NH3 adsorbed on α-quartz SiO2(10-10) with 7.6 vicinal silanols per nm², undissociated, 0.76 molecules/nm²
functional: RPA@PBEsol//r2SCAN+rVV10
remark: the same calculation in CCSD(T)-corrected RPA+rSE missed its lab check
ΔE_ads (negative means binding): -0.58 eV